{"formula": "CaMg5As4", "sg": "P-3m1", "xc": "MACE-MPA-0 (machine-learned potential)", "remark": "without LO-TO splitting", "highest zone-center phonon frequency [cm-1]": 266}
{"formula": "trigonal MgBeZn₂Se₄", "sg": "P3m1", "xc": "HSE", "calculated band gap [eV]": 3.01}
{"formula": "tetragonal IrCu₃", "sg": "I4/mmm", "xc": "GGA-PBEsol", "resistivity times mean free path, ρλ (mean over directions) [10⁻¹⁶ Ω m²]": 12.62, "resistivity times mean free path, ρλ (in the basal plane) [10⁻¹⁶ Ω m²]": 10.47, "resistivity times mean free path, ρλ (along c) [10⁻¹⁶ Ω m²]": 21.42, "Poisson's ratio (Hill average)": 0.367, "longitudinal speed of sound in a polycrystal [km/s]": 4.783, "transverse speed of sound in a polycrystal [km/s]": 2.193}
{"formula": "tetragonal BaCaSbF", "sg": "P4/nmm", "xc": "GGA-PBEsol", "formation energy [eV/atom]": -2.07}
{"formula": "tetragonal ordered Mg₀.₅Hg₀.₅S", "sg": "I4̄2d", "xc": "MACE-MPA-0 (machine-learned potential)", "volume [Å³/atom]": 25.1}
{"formula": "tetragonal Ti₂Ta₂Ru", "sg": "I4/mmm", "xc": "GGA-PBEsol", "density of states within about 0.2 eV of the Fermi level [states/eV per atom]": 1.171, "shear modulus (Hill average) [GPa]": 54.87, "Young's modulus (Hill average) [GPa]": 150.1, "elastic constant C11 [GPa]": 251.5, "elastic constant C12 [GPa]": 175.1, "elastic constant C13 [GPa]": 155.8}
{"formula": "monoclinic YAl₃Hf₂N₄", "sg": "Cm", "xc": "rVV10", "density of states within about 0.4 eV of the Fermi level [states/eV per atom]": 0.324, "shear modulus (Hill average) [GPa]": 64.88, "Young's modulus (Hill average) [GPa]": 164.9, "highest zone-centre vibration of the computed cell [cm⁻¹]": 562.5, "Poisson's ratio (Hill average)": 0.271, "longitudinal speed of sound in a polycrystal [km/s]": 5.341}
{"formula": "Cr2InGaO6", "sg": "Pm", "xc": "PBEsol+DMFT", "largest lasting moment of a d shell in the paramagnet [μB]": 2.942, "largest instantaneous moment of a d shell [μB]": 3.071}